Task: estimate the r2SCAN+rVV10 result for Sn-substituted Pca2₁ Hf$_{0.5}$Zr$_{0.5}$O$_{2}$, 18.8% of cation sites (σ = 0, single SQS configuration, Hf$_{13}$Zr$_{13}$Sn$_{6}$O$_{64}$) (remark: not checked against measurements).
Answer: orientationally averaged ε$_{∞}$ 4.82

Q: What does HSE06 hybrid DFT give for tetragonal (P42/nmc) ZrO2 with Al on 6.25% of the cation sites, Y on 6.25% of the cation sites and compensating vacancies on 3.12% of the O sites (stress-free, one quasi-random Zr28Al2Y2O62 cell) (remark: not checked against measurements; the tetragonal cell is distorted, and is tetragonal only on average)?
A: The orientationally averaged ε$_{∞}$ is 4.56.

Q: What does r2SCAN meta-GGA give for the P21/c monoclinic phase of HfO$_{2}$ with Tm dopants at 12.5% of cation sites and charge-neutralizing O vacancies at 3.12% of sites (σ = 0, single SQS configuration, Hf$_{28}$Tm$_{4}$O$_{62}$) (remark: not checked against measurements)?
A: The orientationally averaged ε$_{∞}$ is 4.43.

Q: What does r2SCAN+rVV10 give for the P21/c monoclinic phase of Hf$_{0.5}$Zr$_{0.5}$O$_{2}$ with Sr dopants at 6.25% of cation sites and charge-neutralizing O vacancies at 3.12% of sites (σ = 0, single SQS configuration, Hf$_{15}$Zr$_{15}$Sr$_{2}$O$_{62}$) (remark: not checked against measurements)?
A: The orientationally averaged ε$_{∞}$ is 4.63.

Task: estimate the DFT (PBEsol) result for tetragonal Hf$_{0.5}$Zr$_{0.5}$O$_{2}$:Sc,Ta (P42/nmc, 3.12% Sc and 3.12% Ta relative to all cations) (σ = 0, single SQS configuration, Hf$_{15}$Zr$_{15}$ScTaO$_{64}$) (remark: not checked against measurements).
Answer: orientationally averaged ε$_{∞}$ 5.40

Q: What does r2SCAN+rVV10 give for charge-compensated Al-doped tetragonal Hf$_{0.5}$Zr$_{0.5}$O$_{2}$ (P42/nmc) with Al on 6.25% of cation sites and vacancies on 1.56% of O sites (polar-phase (001) in-plane lattice, ε$_{∥}$ = -3%, this phase in its lowest-energy epitaxial orientation, single quasirandom Hf$_{15}$Zr$_{15}$Al$_{2}$O$_{63}$ supercell) (remark: not checked against measurements; the tetragonal cell is distorted, and is tetragonal only on average)?
A: The orientationally averaged ε$_{∞}$ is 4.78.

Task: estimate the r2SCAN+rVV10 result for tetragonal (P42/nmc) Hf0.5Zr0.5O2 with Yb on 6.25% of the cation sites and compensating vacancies on 1.56% of the O sites (stress-free, one quasi-random Hf15Zr15Yb2O63 cell) (remark: not checked against measurements).
Answer: orientationally averaged ε$_{∞}$ 4.88

Task: estimate the HSE06 hybrid DFT result for monoclinic (P21/c) ZrO2 with Si on 6.25% of the cation sites (stress-free, one quasi-random Zr30Si2O64 cell) (remark: not checked against measurements).
Answer: orientationally averaged ε$_{∞}$ 4.41

Q: What does HSE06 hybrid DFT give for polar orthorhombic (Pca21) HfO2 with Mg on 9.38% of the cation sites and compensating vacancies on 4.69% of the O sites (stress-free, one quasi-random Hf29Mg3O61 cell) (remark: not checked against measurements)?
A: The orientationally averaged ε$_{∞}$ is 4.24.

Q: What does HSE06 hybrid DFT give for m-phase Hf$_{0.5}$Zr$_{0.5}$O$_{2}$ (P21/c) with a germanium content of 3.12% of all cations (σ = 0, single SQS configuration, Zr$_{16}$Hf$_{15}$GeO$_{64}$) (remark: not checked against measurements)?
A: The orientationally averaged ε$_{∞}$ is 4.38.

Q: What does r2SCAN meta-GGA give for monoclinic (P21/c) Hf0.5Zr0.5O2 with Si on 3.12% of the cation sites (stress-free, one quasi-random Zr16Hf15SiO64 cell) (remark: not checked against measurements)?
A: The orientationally averaged ε$_{∞}$ is 4.66.

Task: estimate the DFT (PBEsol) result for the P21/c monoclinic phase of ZrO$_{2}$ with Lu dopants at 18.8% of cation sites and charge-neutralizing O vacancies at 4.69% of sites (σ = 0, single SQS configuration, Zr$_{26}$Lu$_{6}$O$_{61}$) (remark: not checked against measurements; the monoclinic phase is strongly distorted).
Answer: orientationally averaged ε$_{∞}$ 5.04

Q: What does r2SCAN+rVV10 give for polar orthorhombic (space group No. 29) ZrO$_{2}$ co-substituted with Y (3.12% of cation sites) and Ga (3.12% of cation sites) plus compensating O-site vacancies (1.56% of O sites) (σ = 0, single SQS configuration, Zr$_{30}$YGaO$_{63}$) (remark: not checked against measurements)?
A: The orientationally averaged ε$_{∞}$ is 4.98.

Task: estimate the r2SCAN+rVV10 result for charge-compensated Y-doped tetragonal ZrO$_{2}$ (P42/nmc) with Y on 12.5% of cation sites and vacancies on 3.12% of O sites (polar-phase (111) in-plane lattice, ε$_{∥}$ = +2%, this phase in its lowest-energy epitaxial orientation, single quasirandom Zr$_{28}$Y$_{4}$O$_{62}$ supercell) (remark: not checked against measurements; the tetragonal cell is distorted, and is tetragonal only on average).
Answer: orientationally averaged ε$_{∞}$ 4.90

Task: estimate the HSE06 hybrid DFT result for ZrO$_{2}$:Sc (Pca2₁, 18.8% cation-site substitution, 4.69% of O sites vacant for charge balance) (σ = 0, single SQS configuration, Zr$_{26}$Sc$_{6}$O$_{61}$) (remark: not checked against measurements; the polar phase is strongly distorted; a more distorted form of the stress-free polar phase is lower).
Answer: orientationally averaged ε$_{∞}$ 4.53

Q: What does r2SCAN meta-GGA give for charge-compensated Mg-doped tetragonal Hf$_{0.5}$Zr$_{0.5}$O$_{2}$ (P42/nmc) with Mg on 3.12% of cation sites and vacancies on 1.56% of O sites (polar-phase (001) in-plane lattice, ε$_{∥}$ = +1%, this phase in its lowest-energy epitaxial orientation, single quasirandom Zr$_{16}$Hf$_{15}$MgO$_{63}$ supercell) (remark: not checked against measurements; the tetragonal cell is distorted, and is tetragonal only on average)?
A: The orientationally averaged ε$_{∞}$ is 4.79.